DFT results

Within PBE, Ge4SSe3 (space group Cc) (remark: doubtful: it includes the strain energy of another functional's geometry) is found to have a formation enthalpy of -0.24 eV/atom.

Within EAM (force field), Cu (space group I4/mmm) (remark: doubtful: it relaxed to a cell whose proportions differ from the given one's by over 8%) is found to have a bulk modulus K of 126 GPa. Measurements on Cu (Fm-3m) find a bulk modulus of 142 GPa (0 K).

Mn4NbTi (space group P-3m1) was studied in PBE, where its cell length a equals 4.778 Å and its c-axis length equals 7.849 Å.

Co7Si4 (space group P-6m2) was studied in PBE, where its density equals 6.994 g/cc, its average distance from each atom to its closest neighbor equals 2.290 Å, its cell length a equals 3.846 Å, its c-axis length equals 9.731 Å and its Co-site bond distance averaged over the first neighbor shell equals 2.486 Å.

Within PBEsol, SnCu2Ag (space group Amm2) (under biaxial strain of -1.5% in the (100) plane) (remark: doubtful) is found to have a lattice strain Δd/d0 of the (100) planes of 1.631 %.

Al4PAsSb2 (space group Pm) was studied in PBE, where its density equals 3.666 g/cc, its average distance from each atom to its closest neighbor equals 2.490 Å, its cell length a equals 5.890 Å, its b lattice parameter equals 4.187 Å, its c-axis length equals 8.401 Å and its ∠(a, c) of the conventional cell equals 90.02 °.

SbVBr8 (space group P2) was studied in PBE+D3(BJ) (remark: without LO-TO splitting), where its highest-frequency Γ mode without LO–TO splitting equals 294 cm-1.

Within PET-OMat-S (machine-learned potential), Ga2Al3YN6 (space group P3m1) (under biaxial strain of -1.2% in the (0001) plane) is found to have a volume per atom of 9.7 Å3/atom.

Pb3CdSSe3 (space group R3m) (+2% biaxial strain in the (0001) plane, other dimensions held) was studied in PBEsol, where its average electron effective mass equals 0.13 mₑ.

Within PBEsol, Sn3Sb4 (space group P6_3/m) (P = 1.5 GPa) (remark: doubtful: the cell's symmetry or starting geometry may have kept it from a lower structure) is found to have a (V − V0)/V0 of -2.510 %.

Zn6SeTe5 (space group Cmmm) was studied in PET-MAD-S 1.6 (machine-learned potential) (remark: without LO-TO splitting), where its highest-frequency Γ mode without LO–TO splitting equals 149 cm-1.

Within LDA, Zr2PbBaO6 (space group Pmm2) (-1.5% [001] uniaxial strain) is found to have a volume per atom of 14.0 Å3/atom.